Q: What does PBEsol give for the band of the O-H stretch of weakly hydrogen-bonded OH bonded to Si (the lower in wavenumber of 2 such; 2 modes per cell) at the reacting site before the step Mo(CO)6 → Mo(CO)5* + CO on α-cristobalite SiO2(101) with 4.9 single silanols per nm² (1.6 nm² cell) (remark: not checked against measurements; rough, from few k-points)?
A: The I_IR per cell (in-plane, x + y) is 1000 km/mol.

Task: estimate the r²SCAN+rVV10 result for the band of the rock of CH3 bonded to N (mixed with the antisymmetric N-C stretch of CH3 bonded to N; the 3rd highest in wavenumber of 3 such; 2 modes per cell) at the reacting site before the step NMe2* → MeN=CH2* + H* (earlier: NMe2 is adsorbed alone) on Ru(0001) (clean) (A_cell = 1.0 nm²) (remark: not checked against measurements).
Answer: out-of-plane IR intensity per cell 0.0 km/mol